| Crystal | Space group | Case | Theory | Remark | net magnetization [μ_B/atom] |
|---|---|---|---|---|---|
| VMnAl2 | - | (110) film, about 12 Å thick, with Ga for the outermost Al | DFT-PBEsol | doubtful | 0.16 |
| (010) FeO6Sr2Ta surface | P21/c, no. 14 | 5.6 Å thick layer | hybrid DFT (HSE06) | not the ground state | 0.50 |
| U3O8 | P-62m | (10-10) surface, 11.7 Å film | DFT (r2SCAN) | - | 0.18 |
| L12 TaCo3 | Pm-3m | (311) surface, 5.4 Å film | optB88-vdW | - | 0.58 |
| Au3Mg2Ti | P4/mmm, no. 123 | - | DFT (r2SCAN) | - | 0.19 |
| BaSr2Fe2O6 | I4/mmm | (101) surface, 7.6 Å film | hybrid DFT (HSE06) | not the ground state | 0.91 |
| (11-20) CuNi3 surface | R-3m, no. 166 | 4.9 Å thick layer | hybrid DFT (HSE06) | - | 0.74 |
| ScCoGe | - | (10-10) film, about 11 Å thick (on the ordered crystal's own axes), with Ti for the outermost Sc | DFT-PBEsol | - | 0.12 |
| (11-20) chromium aluminium carbide surface | R-3m, no. 166 | 5.6 Å thick layer | HSE12s | - | 1.44 |
| NiFe | P4/nmm | (100) surface, 6.1 Å film | DFT (r2SCAN) | - | 1.84 |
| (10-10) CoCu2Ni2 surface | P-3m1, no. 164 | 8.6 Å thick layer | vdW-DF-cx | - | 0.59 |
| B1 neptunium monoselenide | - | - | DFT-PBEsol | - | 2.09 |
| MnFe2PdNi2 | P4/mmm | (110) surface, 7.4 Å film | hybrid DFT (HSE06) | - | 2.06 |
| AlGdPd | - | (10-10) thin film, around 12 angstroms thick, outermost gadolinium swapped out for lutetium | DFT-PBEsol | - | 1.59 |
| (110) Fe4Hf5Mn surface | P4/mmm, no. 123 | 6.6 Å thick layer | DFT (r2SCAN) | - | 0.67 |
| (100) CoPRh surface | P4/nmm, no. 129 | 3.5 Å thick layer | hybrid DFT (HSE06) | - | 0.49 |
| (010) Li2Na2NpO5 surface | Cm, no. 8 | 9.0 Å thick layer | DFT (r2SCAN) | - | 0.10 |
| AsFe2Ni | I-4, no. 82 | - | hybrid DFT (HSE06) | - | 1.37 |
| (11-20) CoCu2Ni surface | R-3m, no. 166 | 6.2 Å thick layer | DFT-PBEsol | - | 0.54 |
| Mn3Sn | - | (10-10) thin film, approximately 9 Å thick | hybrid DFT (HSE06) | - | 2.72 |
| InO3V | R3c, no. 161 | - | DFT (LDA) | - | 0.40 |
| CoNi3Pt2 | Pm, no. 6 | - | hybrid DFT (HSE06) | - | 0.95 |
| (110) PuRu surface | Pm-3m, no. 221 | 7.0 Å thick layer | WC | doubtful | 2.17 |
| (100) CrHfN surface | P4/nmm, no. 129 | 7.7 Å thick layer | DFT-PBEsol | doubtful | 0.23 |
| (100) FeMoNiPt surface | I-4m2, no. 119 | 7.2 Å thick layer | DFT (r2SCAN) | doubtful | 0.63 |
| CrAlF6 | R-3 | (11-20) surface, 12.4 Å film | hybrid DFT (HSE06) | - | 0.38 |
| (100) sodium nickelate surface | Pmmn, no. 59 | 7.0 Å thick layer | hybrid DFT (HSE06) | - | 0.45 |
| (100) Cr2Si2Yb surface | I4/mmm, no. 139 | 3.7 Å thick layer | DFT-PBEsol | - | 0.00 |
| (110) Fe4Ge surface | I4/m, no. 87 | 4.4 Å thick layer | HSE12s | - | 2.59 |
| Pt6Ni5Al | C2/m | (100) surface, 19.4 Å film | hybrid DFT (HSE06) | - | 0.63 |
| (110) Al3FeRh2 surface | P4/mmm, no. 123 | 6.2 Å thick layer | hybrid DFT (HSE06) | - | 0.34 |
| O4Rb4Rh | C2/m, no. 12 | - | DFT-PBEsol | - | 0.33 |